r2SCAN predicts that an O vacancy near the interface of SiO2 on Ge(001) (2.8 Å into the amorphous SiO2 from interface 2, at a site bonded to 2 Si, Fermi level at the VBM of Ge, against O2 molecules) (remark: one site in one model; not converged with the cell's size; not checked against measurements) has a formation energy of the defect with charge q = +2 of 8.08 eV.
r2SCAN predicts that N-on-O substitutional defect near the amorphous SiO₂/amorphous InGaZnO₄ heterointerface (3.0 Å into the amorphous InGaZnO4 from interface 1, at a site bonded to 1 Ga + 1 In + 2 Zn, Fermi level at the VBM of amorphous InGaZnO4, against N2 molecules and O2 molecules) (remark: one site in one model; not checked against measurements) has a formation energy of the defect with charge q = -1 of 5.79 eV.
HISS predicts that one N atom replacing one O atom in amorphous Ga-Zn oxide (Ga:Zn atomic ratio 5:1) (at an O site originally bonded to Ga at 1.81 Å, Ga at 1.92 Å, Zn at 2.02 Å, Fermi level at the conduction band minimum, against ½N2 and ½O2) (remark: a learned potential made the glass; not checked against measurements, and a related check on crystals missed; a single hole may be bound too weakly; one site in one model) has a formation energy at charge 0 of 4.54 eV.
r²SCAN+rVV10//rev-vdW-DF2 predicts that Al(CH3)Cl adsorbed on Al-terminated Ni2Al3(10-11) (remark: the same calculation in rev-vdW-DF2 missed its lab check) has a formation energy referenced to solid Al and gas-phase CH₄, HCl and H₂ of -1.63 eV.
HSE06 (relaxed in HSE06) predicts that oxygen vacancy in amorphous tin–zinc oxide (Sn:Zn atomic ratio 2:1) (mean over sites, Fermi level at the conduction band minimum, against ½O2) (remark: a learned potential made the glass; not checked against measurements; some of its traps are shallow in r2SCAN, and may ionise in a larger cell) has a formation energy at charge 0 of 3.27 eV.
rev-vdW-DF2 gives CH₃CNC(CH₂)CH₂ on the mixed cobalt/silicon-terminated CoSi₂ (110) surface (remark: this method missed its lab check; the surface itself rearranges) a formation energy (gas-phase references: CH₄, NH₃, H₂) of 4.48 eV.
RPBE//rev-vdW-DF2 predicts that atomic hydrogen adsorbed on iridium (211) with hydrogen preadsorbed at 9.1 atoms/nm² (1.09 nm² cell) (remark: the same calculation in rev-vdW-DF2 missed its lab check on clean surfaces) has a formation energy referenced to gas-phase H₂ of -0.28 eV and an E_ads − E_ads(clean surface), positive if weaker of 0.36 eV.
optB88-vdW//rev-vdW-DF2 gives cyclic C(CH₂CH₃)CH₂CH₂CH₂CH₂ adsorbed on the Rh(100) surface (remark: the same calculation in rev-vdW-DF2 missed its lab check) a formation energy (reference species: CH₄(g), H₂(g)) of 4.30 eV.